Computed values

[HSE06 on r2SCAN+rVV10 geometries] tetragonal (P42/nmc) ZrO2 with Cd on 3.12% of the cation sites and compensating vacancies on 1.56% of the O sites, stress-free, one quasi-random Zr31CdO63 cell (remark: not checked against measurements): calculated band gap (counting any defect levels) = 5.14 eV